Pt5InBi in P4/mmm | OFR2 | density of states within about 0.4 eV of the Fermi energy 0.396 states/eV per atom
Bi₃Sb₅P₆Se₂ in #8 | LDA | density of states within about 0.4 eV of the Fermi energy 0.354 states/eV per atom
MnFeSn₄ in #97 | r2SCAN | density of states within about 0.4 eV of the Fermi energy 0.527 states/eV per atom | spin polarization near the Fermi level -20.43 % | largest local magnetic moment (spin contribution) 3.446 Bohr magnetons
Mo₁₀Si₅P in #5, v_Si[0] defect (next to 8 Mo and 2 P), 32-site supercell | LDA | density of states within about 0.4 eV of the Fermi energy 0.697 states/eV per atom